Computed values

[PET-OMat-S (machine-learned potential)] Sr₄PbS₅ [I4/m]: lowest Γ-point phonon frequency excluding acoustic modes (imaginary reported as negative) = 13.76 cm⁻¹
[BLYP] Ca₄GeS₅, (100)-cut slab, thickness ≈ 9 Å, indices referred to the ordered cell, Pb substituted for the outermost Ca: electron affinity (EA) = 2.40 eV
[DFT-PBEsol] Au4Ga3Sn3 [P3m1], neutral Au vacancy (site 1 of 4), 40-atom cell, from the pure elements (remark: doubtful): formation energy = 0.59 eV
[PET-OMat-S (machine-learned potential)] Al₆NP₄As [Pm], neutral phosphorus antisite on the arsenic site (PAs), supercell size: 48 atoms, reference: pure elements: formation energy = -0.48 eV
[AM05] Ti₂PtNiGe₂ [P-4m2], bismuth substituting for germanium (BiGe), 1 out of 8 (remark: doubtful: it includes the strain energy of another functional's geometry): substitutional energy = 1.93 eV
[DFT (LDA)] MnTe₂S₆ [C2/m], two-dimensional structure, layer count 1: electron affinity (EA) = 5.68 eV
[DFT-HSE06] TiTaRu₂ [Cmmm], hafnium substituting for titanium (HfTi) (site 2 of 2), 1 out of 6 (remark: doubtful: it includes the strain energy of another functional's geometry): substitutional energy = 0.27 eV
[HSE12s] Ba₂MgAsSb, (100)-cut slab, roughly 10 angstroms thick, using the ordered phase's crystallographic axes: electron affinity (EA) = 2.56 eV